Simulation summary

crystal & symmetry & method & density [g/cm³] & mean distance to the nearest neighbour [Å] & lattice constant a [Å] & lattice constant b [Å] & lattice constant c [Å] & β of the conventional cell [°] \\
\hline
YbYO4 & Cm & DFT-PBEsol & 7.368 & 1.965 & 6.709 & 3.643 & 6.045 & 96.13 \\